{"compound": "CaNi7O14", "space_group": "P-3", "method": "r²SCAN+U+rVV10", "shear modulus [GPa]": 44, "elastic modulus (E) [GPa]": 111}
{"compound": "AuTaO3", "space_group": "C2/m", "method": "HSE06 with spin-orbit coupling", "calculated band gap [eV]": 2.47}
{"compound": "TiTaVCo3Sn2Bi", "space_group": "Cm", "system": "(1 0 0) face, ISPIN = 1", "method": "r2SCAN meta-GGA", "remark": "may be polar", "surface formation energy [J/m²]": 1.77}
{"compound": "In4AsP3", "space_group": "I-42m", "system": "interstitial hydrogen", "method": "the study of a defect (r²SCAN, against HSE06's band edges)", "formation energy of the defect with the Fermi level at mid-gap, under growth conditions that favour it [eV]": 1.39}
{"compound": "Zn2Be4SeS5", "space_group": "Cm", "method": "r²SCAN+rVV10", "shear modulus [GPa]": 53, "elastic modulus (E) [GPa]": 133}
{"compound": "Sc2GeS", "space_group": "P4/nmm", "method": "r2SCAN meta-GGA", "atomic volume [A^3/atom]": 19.5}
{"compound": "CuMgBeInTe4", "space_group": "I-4", "method": "r²SCAN+rVV10", "net magnetic moment μ [Bohr magnetons per atom]": 0.00}
{"compound": "Ta2O5", "space_group": "C2/m", "method": "r2SCAN meta-GGA", "density ρ [g/cm^3]": 7.95, "energy relative to competing phases [meV atom⁻¹]": 40, "cohesive energy Ec [eV/atom]": 7.35, "experimental value": "Ta2O5 (phase not stated): cohesive energy 7.16 eV per atom (atomization enthalpy at 298 K, from measured heats, thermochemical cycle); Ta2O5 (rhombic): density 8.2 g/cm³"}
{"compound": "AlSiS3", "space_group": "C2/m", "method": "optB86b-vdW", "density ρ [g/cm^3]": 2.61, "energy relative to competing phases [meV atom⁻¹]": 22}
{"compound": "SrB2Se4", "space_group": "P2_1/c", "method": "r2SCAN meta-GGA", "B0 [GPa]": 42}
{"compound": "Mg2Ni2Ta2O9", "space_group": "P-3c1", "method": "r²SCAN+U", "shear modulus [GPa]": 83, "elastic modulus (E) [GPa]": 215}
{"compound": "GeSi3H2Br2", "space_group": "Pm", "method": "r²SCAN+rVV10", "formation energy [eV/atom]": -0.20}